Formula  Space group  Method  Remark  Result
PbSnSSe  C2/m  DFT-LDA  without LO-TO splitting  maximum zone-center phonon frequency (no LO-TO splitting) 203 1/cm
Pb3SeTe2  Immm  BEEF-vdW  -  average volume per atom 34.7 Å³/atom